Computed values

Q: What does rev-vdW-DF2 give for Cs2GaSbBr6 in R-3?
A: The magnetic moment is 0.00 μB per atom.

Q: What does r²SCAN give for Ca2AlAsO6 in R-3, #148?
A: The magnetic moment is 0.00 μB per atom.

Q: What does r2SCAN+rVV10 give for Rb2CuTaS4 in Fddd, #70?
A: The magnetic moment is 0.00 μB per atom.

Q: What does r²SCAN give for SrMo2O4 in P21/m, #11?
A: The magnetic moment is 0.00 μB per atom.

Q: What does r²SCAN give for Sr2NbMoO6 in P4/mcc, #124?
A: The magnetic moment is 0.00 μB per atom.

Q: What does r²SCAN give for Li3CaMg2N3 in P63/mmc, #194?
A: The magnetic moment is 0.00 μB per atom.

Q: What does r²SCAN give for CeNi4Hg in F-43m, #216 (remark: the magnetic order is undecided)?
A: The magnetic moment is 0.02 μB per atom.

Q: What does r2SCAN+rVV10 give for Na3In2Bi3 in Cmcm?
A: The magnetic moment is 0.00 μB per atom.

Q: What does r2SCAN+rVV10 give for Cr2OsO6 in P42/mnm, #136?
A: The magnetic moment is 0.00 μB per atom.

Q: What does LDA give for ZrCoAs in F-43m?
A: The magnetic moment is 0.00 μB per atom.

Q: What does r²SCAN give for AgCuF6 in R-3, #148?
A: The magnetic moment is 0.00 μB per atom.

Task: estimate the r²SCAN result for RbCrCl3 in Pm-3m, #221.
Answer: magnetic moment 0.80 μB per atom

Q: What does PBEsol give for Rb2LiGaF6 in Fm-3m?
A: The magnetic moment is 0.00 μB per atom.

Q: What does r²SCAN give for K2SrWO5 in P4mm, #99?
A: The magnetic moment is 0.00 μB per atom.

Task: estimate the r²SCAN result for A-site-ordered perovskite SrCu3Fe4O12.
Answer: magnetic moment 0.65 μB per atom

Q: What does r²SCAN give for USi (uranium monosilicide) in Pnma, #62?
A: The magnetic moment is 1.70 μB per atom.